Simulation summary

Compound, Symmetry, System, Theory, Density of states within about 0.4 eV of the Fermi level [states/eV per atom]
rhombohedral ordered Sn0.25Ge0.75, "R3m, No. 160", "Sb_Ge (next to 4 Ge), +0.5% biaxial strain in the (0001) plane (cubic {111}), 1 in 21 substituted", MS2, 0.140